1. Al$_4$CdSb$_4$S in I$\bar{4}$, no. 82, (312) face: r2SCAN+rVV10 depth of the valence band maximum below the vacuum level in semilocal DFT 5.11 eV, χ (semilocal DFT) 3.58 eV
2. In$_3$AgAs$_2$S$_2$ in P$\bar{4}$m2, no. 115, (114) face: r2SCAN+rVV10 depth of the valence band maximum below the vacuum level in semilocal DFT 5.31 eV, χ (semilocal DFT) 5.12 eV
3. SrGaAsO in Cmcm, (100) surface: r2SCAN+rVV10 (remark: the crystal distorts in a learned potential) depth of the valence band maximum below the vacuum level in semilocal DFT 3.59 eV, χ (semilocal DFT) 2.97 eV
4. zinc-blende MgSe, (110) face: r²SCAN depth of the valence band maximum below the vacuum level in semilocal DFT 6.57 eV, χ (semilocal DFT) 3.26 eV
5. Mo$_3$Na$_2$Te$_3$O$_{16}$ in C2, no. 5, (100) face, atoms: as cut, against: water: r2SCAN+rVV10 depth of the valence band maximum below the vacuum level in semilocal DFT 7.53 eV, χ (semilocal DFT) 4.86 eV
6. ZnMg$_2$Te$_3$ in Cmc2$_1$, no. 36, (100) face: r2SCAN+rVV10 depth of the valence band maximum below the vacuum level in semilocal DFT 5.92 eV, χ (semilocal DFT) 3.19 eV
7. NaC5H2O5N3·2H2O in P-1, (001) surface: r²SCAN (remark: a learned potential puts a cut that couldn't be used 0.06 J/m² lower) depth of the valence band maximum below the vacuum level in semilocal DFT 6.64 eV, χ (semilocal DFT) 4.21 eV
8. Sc$_2$Sr$_3$O$_6$ in R$\bar{3}$c, no. 167, (10$\bar{1}$4) face: r2SCAN+rVV10 (remark: about 1.2 eV more on a face of like energy) depth of the valence band maximum below the vacuum level in semilocal DFT 4.13 eV, χ (semilocal DFT) 0.10 eV